Simulation summary

According to DFT (r2SCAN), the (110) surface of Rh5Pt (P4/mmm) (7.6 Å film) has an E_surf of 2.57 J/m².

According to SevenNet-l3i5 (machine-learned potential), the (110) surface of Cs2NaTiF6 (Fm-3m) (6.2 Å film) has an E_surf of 0.21 J/m².

At the DFT (LDA) level, the (111) surface of GaRh3 (Pm-3m) (d_slab = 10.9 Å) shows an E_surf of 1.95 J/m².

According to HISS, the (110) surface of Ag4CuIn (P4/mmm) (8.4 Å film) (remark: doubtful: it includes the strain energy of another functional's geometry) has an E_surf of 0.84 J/m².

According to DFT (r2SCAN), the (110) surface of Al2NiRh (Fm-3m) (d_slab = 4.1 Å) has an E_surf of 1.84 J/m².

According to hybrid DFT (HSE06), the (100) surface of CoRuSc4 (I422) (d_slab = 15.6 Å) (remark: doubtful: it includes the strain energy of another functional's geometry) has an E_surf of 1.21 J/m².

According to DFT-PBEsol, the (100) surface of Ag4CaZn2 (I4/mmm) (d_slab = 10.4 Å) has an E_surf of 1.12 J/m².

According to DFT (r2SCAN), the (100) surface of AgHg2BSe4 (I-4) (14.4 Å film) has an E_surf of 0.41 J/m².